Simulation summary

DFT (r2SCAN) run on Na7Fe3O8 in C2 finished: ΔH_f = -1.63 eV per atom
DFT (PBE) run on Mg₃W₂B₁₀ in C2/m finished: ΔH_f = -0.26 eV per atom
DFT (r2SCAN) run on YIrPtSnSi in P4/nmm finished: ΔH_f = -1.07 eV per atom
vdW-DF3-opt2 run on LiDyS2 in R-3m finished: ΔH_f = -1.93 eV per atom
DFT (r2SCAN) run on Cu₂MgGeSe₄ in Pmn2₁ finished: ΔH_f = -0.58 eV per atom
DFT (r2SCAN) run on HfTc₃B₂ in P6/mmm finished: ΔH_f = -0.33 eV per atom
DFT (r2SCAN) run on FeRhPtCu in F4̄3m finished: ΔH_f = -0.23 eV per atom
r²SCAN+rVV10 run on Tl₃ScCl₆ in P2₁/c finished: ΔH_f = -1.75 eV per atom
r²SCAN+U run on KFe3O6 in Cmcm finished: ΔH_f = -1.48 eV per atom
DFT (r2SCAN) run on NaVO(PO₄) in Cc finished: ΔH_f = -2.56 eV per atom
DFT (PBE) run on Cs2KInBi2 in Ibam finished: ΔH_f = -0.41 eV per atom
r²SCAN+U run on infinite-layer NdNiO₂ finished: ΔH_f = -2.37 eV per atom
DFT (PBE) run on WO₂I₂ in C2/c finished: ΔH_f = -1.25 eV per atom
DFT (r2SCAN) run on Na2HgPb in Cmcm finished: ΔH_f = -0.24 eV per atom
r²SCAN+U run on Ni₁₃O₁₄ in R3̄ finished: ΔH_f = -1.15 eV per atom
HSEsol run on KAuTe₂ in C2/m finished: ΔH_f = -0.55 eV per atom